Simulation summary

According to mBEEF, Pb₂Se₃ (space group R3̄m) (remark: doubtful: it includes the strain energy of another functional's geometry) has a formation enthalpy of -0.2 eV per atom.
At the PBEsol level, Mo2Al (space group Cmcm) shows a formation enthalpy of -0.1 eV per atom.
According to vdW-DF, CaMg2AsSb (space group P3m1) has a formation enthalpy of -0.9 eV per atom.
At the PBEsol level, AlZrIn6 (space group P4/mmm) shows a formation enthalpy of -0.1 eV per atom.
At the rVV10 level, SnIr₂GeSe₈ (space group P1̄) shows a formation enthalpy of -0.2 eV per atom.
According to PBEsol, NbPbNO₂ (space group I4cm) has a formation enthalpy of -1.5 eV per atom.
According to LDA, YHBrI (space group R3m) has a formation enthalpy of -1.9 eV per atom.
At the SevenNet-0 (machine-learned potential) level, Pd₂RhSc (space group P4/mmm) shows a formation enthalpy of -0.8 eV per atom.